{"compound": "Au₂Rb₂Cs₂PAs", "space_group": "Pm, #6", "method": "PET-OMat-S (machine-learned potential)", "formation energy [eV/atom]": -0.5}
{"compound": "Al₆NiRu₅", "space_group": "Cmmm, #65", "method": "LDA", "remark": "doubtful: it includes the strain energy of another functional's geometry", "formation energy [eV/atom]": -0.7}
{"compound": "SnIrFeMo", "space_group": "R3m, #160", "method": "PBEsol", "formation energy [eV/atom]": 0.1}
{"compound": "Ga₂Co₂Sr", "space_group": "Fddd, #70", "method": "PET-OMat-S (machine-learned potential)", "formation energy [eV/atom]": -0.2}
{"compound": "Au3NbTe4", "space_group": "Ima2", "method": "PBEsol", "formation energy [eV/atom]": -0.1}
{"compound": "NiBa₄", "space_group": "Pm3̄m, #221", "method": "PBEsol", "formation energy [eV/atom]": 0.0}
{"compound": "BiN9", "space_group": "R-3", "method": "vdW-DF3-opt1", "remark": "doubtful: it includes the strain energy of another functional's geometry", "formation energy [eV/atom]": 0.5}
{"compound": "TaNbCN", "space_group": "C2", "method": "BLYP", "remark": "doubtful: it includes the strain energy of another functional's geometry", "formation energy [eV/atom]": -0.9}
{"compound": "B₂Al₃NP₄", "space_group": "R3m, #160", "method": "PET-MAD-S 1.6 (machine-learned potential)", "formation energy [eV/atom]": -0.5}
{"compound": "Ni₄Pt₅", "space_group": "C2/m, #12", "method": "mBEEF", "remark": "doubtful: it includes the strain energy of another functional's geometry", "formation energy [eV/atom]": -0.1}
{"compound": "CH3F", "space_group": "P21/c", "method": "SCAN", "remark": "doubtful: it includes the strain energy of another functional's geometry", "formation energy [eV/atom]": -0.6}
{"compound": "Al5Sc3", "space_group": "Cmmm", "method": "r²SCAN", "formation energy [eV/atom]": -0.5}